CdSe (space group P63mc, no. 186), substitutional P solute on the Se site at the (0001) deformation fault (I2), charge -1, relative to its site in the bulk on the polar fault's lower-energy side
functional: r2SCAN (VASP)
remark: not checked against measurements; uncertain by about 0.01 eV from the potential step across the fault
segregation energy E_seg (negative if favorable) in locally cubic stacking, 0.4 Å from the fault center on the anion-face side: 0.014 eV
E_seg (cubic stacking, 3.1 Å from the fault midplane toward the cation face): -0.003 eV
site energy at 4.0 Å from the fault center toward the anion face (hexagonal stacking): 0.043 eV
site energy at 11.1 Å from the fault center toward the anion face (hexagonal stacking): 0.051 eV